Calculated properties

We ran HSE on a W atom occupying a Mo lattice site (site 1 of 2) in Mg3MoO6 (No. 148) (1-in-4 replacement) and found that its calculated widest DOS gap near the Fermi level E_F is 3.929 eV and its calculated energy gap between occupied and unoccupied states is 3.929 eV. When undoped CdSiP2 (chalcopyrite, I-42d) is measured, the band gap is 2.1 eV (300 K). When V substituting for Cd in CdSiP2 (I-42d) (1 in 10) is calculated with HSE (remark: doubtful), the calculated widest DOS gap near the Fermi level E_F is 1.325 eV. When a neutral Ba-on-K antisite in K2BaMnV2O8 (P-3m1) (28-atom cell) is calculated with r²SCAN, the calculated widest DOS gap near the Fermi level E_F is 1.482 eV and the calculated energy gap between occupied and unoccupied states is 0.081 eV. When a F atom occupying an O lattice site (site 2 of 2) in TiSn2O6 (No. 136) (1-in-24 replacement) is calculated with HSE, the calculated widest DOS gap near the Fermi level E_F is 2.612 eV, the calculated energy gap between occupied and unoccupied states is 0.977 eV, the net spin magnetization integrated over the cell is 1 Bohr magnetons and the maximum site-projected spin moment is 0.738 Bohr magnetons. When NaInSe2 (R-3m) is calculated with LAK, the calculated widest DOS gap near the Fermi level E_F is 1.776 eV and the calculated energy gap between occupied and unoccupied states is 1.776 eV. We ran r2SCAN50 on a Sn atom occupying a Sb lattice site in ordered AlAs0.6Sb0.4 (No. 8) (1-in-6 replacement) (remark: doubtful: a missing or small moment may come from starting with too little spin, or none) and found that its calculated widest DOS gap near the Fermi level E_F is 1.095 eV, its net spin magnetization integrated over the cell is 0.000 Bohr magnetons and its maximum site-projected spin moment is 0.000 Bohr magnetons. We ran DSH on a neutral Cl-site vacancy in KCu2BiCl6 (No. 2) (30-atom simulation cell) and found that its calculated widest DOS gap near the Fermi level E_F is 3.104 eV, its calculated energy gap between occupied and unoccupied states is 3.104 eV, its net spin magnetization integrated over the cell is 1 Bohr magnetons and its maximum site-projected spin moment is 0.410 Bohr magnetons. We ran HSE on Sn substituting for Hf (site 2 of 3) in Hf3TiS8 (P2) (1 in 6) and found that its calculated widest DOS gap near the Fermi level E_F is 0.984 eV and its calculated energy gap between occupied and unoccupied states is 0.984 eV.